When the recoil ejection of Mo from the surface of surface obtained by adding 4.8 N atoms per nm² to bare Mo(110) (0 K, 0.84 nm² cell, one trajectory: Mo kicked outward along the normal with 10.45 eV, 10 Mo-Mo and 2 Mo-N bonds to the surface, 0.94 Å below the topmost atom) is calculated with r2SCAN molecular dynamics, the out-of-plane kinetic energy of the molybdenum atom at 13.08 fs is 9.03 eV, the out-of-plane kinetic energy of the molybdenum atom at 23.96 fs is 7.88 eV, the out-of-plane kinetic energy of the molybdenum atom at 37.92 fs is 6.73 eV, the out-of-plane kinetic energy of the molybdenum atom at 50.6 fs is 5.54 eV, the out-of-plane kinetic energy of the molybdenum atom at 67.28 fs is 4.15 eV and the out-of-plane kinetic energy of the molybdenum atom at 86.92 fs is 2.91 eV.